Within r²SCAN+rVV10, monoclinic (P21/c) HfO2 with Sn on 6.25% of the cation sites (clamped to the polar phase's (111) plane at -2% biaxial strain, in its own lowest orientation, one quasi-random Hf30Sn2O64 cell) (remark: the monoclinic phase is strongly distorted) is found to have an average Bader charge per Sn atom of 2.61 e, an average Bader charge per Hf atom of 2.73 e and an average Bader charge per O atom of -1.36 e.